Calculated properties

compound & space group & case & functional & result \\
\hline
Mg3Fe3(AsO4)4 & P21/c & - & r2SCAN+U & occupation n_2p per O atom 5.1; O 2p-band center vs. VBM (occupied states) -4.18 eV \\
TiMnPtGa & F-43m & - & DFT (r2SCAN) & N(E_F) 0.69 per eV per atom \\
GaCu₅BaP₂ & P4/mmm, tetragonal & - & DFT (r2SCAN) & shear modulus 38.8 GPa; modulus of elasticity in tension 101 GPa; Poisson's coefficient ν 0.30; calculated density 6.67 g/cm^3; K 85.2 GPa; universal anisotropy index A^U 1.7 \\
C₁₁H₁₃Br₂N₃Ni & P1̄, triclinic & - & r2SCAN+rVV10 & ΔH_f -0.12 eV atom⁻¹ \\
CoMnGe & P4/nmm, tetragonal & - & DFT (r2SCAN) & ħω_p (intraband, unscreened) 2.64 eV; smallest principal Drude plasma energy ħω_p 1.32 eV; lowest plasmon frequency 17.47 eV; solar energy absorption of an opaque layer 45 %; visible light transmittance of a 10 nm film 21 %; energy width ΔE of the hyperbolic window 0.00 eV \\
Ru₄NbY₃ & P4/mmm, tetragonal & - & DFT (r2SCAN) & principal component of the electric field gradient at the niobium site 1.31 ×10²¹ V/m²; niobium electric field gradient (EFG) asymmetry parameter 0.00; Nb quadrupolar coupling magnitude 10.2 MHz; Nb NQR frequency ν_NQR (highest line) 1.69 MHz \\
C₂₆H₂₄Cl₆Ga₂P₂ & P1̄, triclinic & - & r2SCAN+rVV10 & hole mass m_h at 18° off the b-axis 3.4 mₑ; hole effective mass at 26° from the a* axis 5.8 mₑ; effective mass of holes in a direction inclined at 13° to [11̄1] 20 mₑ \\
MnRb₂Br₂Cl₂ & Immm, orthorhombic & - & r2SCAN+U+rVV10 shifted to the HSE06 gap & direct absorption edge (α = 1 μm⁻¹) 5.10 eV; calculated onset energy in excess of the band gap E_g 0.46 eV; direct absorption edge (α = 10 μm⁻¹) 5.84 eV; direct absorption coefficient at 589 nm 0.00 per μm; theoretical maximum power conversion efficiency of a 0.5 μm thick solar cell from direct absorption 0.0 % \\
Ir₄La₃Ge₄ & Immm, orthorhombic & Mössbauer hyperfine parameters of 193Ir & DFT (r2SCAN) & mean isomer shift δ with respect to metallic iridium 0.18 mm/s \\
Au₁₅Pt & P6̄m2, hexagonal & - & DFT (r2SCAN) & optical reflectivity R at 450 nm 51 %; optical reflectivity R at 550 nm 57 %; optical reflectivity R at 633 nm 68 %; optical reflectivity R at 650 nm 72 % \\
Sn₃Pt₂PdLa₃ & P6̄2m, hexagonal & - & DFT (r2SCAN) & ε_2^inter(0.5 eV) 34; ε_2^inter(0.75 eV) 33; ε_2^inter(1 eV) 31; ε_2^inter(1.25 eV) 26; ε_2^inter(1.5 eV) 32; ε_2^inter(2 eV) 19 \\
UTl₆O₁₂ & R3̄, rhombohedral & - & DFT (r2SCAN) & electron effective mass in the ab plane 0.38 mₑ; electron effective mass along the c axis 0.28 mₑ \\